At the PBEsol on r²SCAN+rVV10 geometries level, BaTiO3 in the perovskite structure with 1 H_i and 1 Ti-site Ga per 8 f.u. (lowest-energy configuration found, zero stress, space group P1, pseudocubic axes with a ≤ b ≤ c) (remark: not checked against measurements) shows a mean Born dynamical charge of gallium in the a direction of 4.31 e, an average Ga Born charge Z* parallel to b of 4.47 e, a ⟨Z*cc⟩ of Ga of 3.81 e, a mean Born dynamical charge of oxygen in the a direction of -3.03 e, an average O Born charge Z* parallel to b of -2.86 e and a ⟨Z*cc⟩ of O of -2.80 e.